Simulation summary

CsNaPH in P3m1, Mg substituting for Na, 1/9 substitution; PBEsol (remark: doubtful: the result may have an error that comes from the set-up or the analysis); largest local magnetic moment (spin contribution): 0.093 Bohr magnetons